First-principles data

amorphous InGaZnO4 (cooled at 270 K/ps), O atom (bonded to 2 In and 1 Ga; 3.19 Å from the defect) at an O vacancy (charge +2; the missing O was bonded to 2 In, 1 Ga and 1 Zn; nearest metals In at 2.3 Å, Zn at 2.5 Å, In at 3.0 Å, Ga at 3.3 Å and Ga at 3.4 Å) | DFT (r2SCAN) (remark: not checked against measurements; a learned potential made the glass; includes a lasting rearrangement of the glass; without the cell's charged background, about 0.2 eV higher per unit of positive charge; with the core hole its sign may differ) | initial-state O 1s binding-energy shift (relative to its element's mean in the defect-free film): 0.42 eV | initial-state O 1s binding-energy shift (relative to the same atom without the defect): -0.04 eV